DFT results

| formula | symmetry | system | theory | remark | result |
|---|---|---|---|---|---|
| SrLiAs | #187 | - | CAM-B3LYP | - | computed smallest direct gap 4.168 eV |
| PbCdSr<sub>2</sub>S<sub>4</sub> | #10 | - | PET-OMAD-S (machine-learned potential) | without LO-TO splitting | highest zone-center phonon 262 cm⁻¹ |
| SiSSe | #12 | -3% biaxial strain in the (001) plane | rVV10 | - | volume 25.0 Å³ per atom |
| Pt<sub>3</sub>Ru<sub>3</sub>W<sub>2</sub> | #187 | - | r²SCAN | - | computed band gap 0.00 eV |